formula	case	theory	remark	maximum ALD window temperature in a 50–400 °C scan [°C]
thermal ALD of Co films on the (0001) surface of Co with Cp2Co as precursor and O2 as coreactant	doses: 10 Pa for 2 s then 100 Pa for 10 s, with 5 s purges	a mean-field microkinetic model on optB88-vdW//rev-vdW-DF2 (worse than guessing on published processes)	this model missed its lab check; the growth of metal is probably false, as such processes give oxides; the model has no sink for the precursor's carbon, so any that stays limits growth; no sign that the precursor is stable	400
thermal atomic layer deposition of Ru on Ru(10-11) using CpRu(CO)2Et and O2	doses: 10 Pa for 2 s then 100 Pa for 10 s, with 5 s purges	a mean-field microkinetic model on RPBE//rev-vdW-DF2 (worse than guessing on published processes)	this model missed its lab check; the model has no sink for the precursor's carbon, so any that stays limits growth; no sign that the precursor is stable; saturation is unsure, as dense layers rebuild the surface	400
thermal ALD of Mo on Mo(110) from Mo(PhMe)2, then O2, then CH3OH	doses: 10 Pa for 2 s then 100 Pa for 10 s then 100 Pa for 10 s, with 5 s purges	a mean-field microkinetic model on rev-vdW-DF2 (worse than guessing on published processes)	this model missed its lab check; depends on steps whose barriers are unknown; the model has no sink for the precursor's carbon, so any that stays limits growth; no sign that the precursor is stable; saturation is unsure, as dense layers rebuild the surface; rests on which adsorbates are assumed to crowd each other; the precursor may go on decomposing, so the real window may end far lower; the film may be impure	225
thermal Rh ALD recipe on Rh(211) with Rh(HFAC)(CO)2 dosed first and NH3 second	doses: 10 Pa for 2 s then 100 Pa for 10 s, with 5 s purges, hfac: hexafluoroacetylacetonate	a mean-field microkinetic model on rev-vdW-DF2 (worse than guessing on published processes)	this model missed its lab check; every site acts as a step edge in the model; the precursor already loosens a ligand as it lands; the model has no sink for the precursor's carbon, so any that stays limits growth; no sign that the precursor is stable; the precursor may go on decomposing, so the real window may end far lower; the film may be impure	400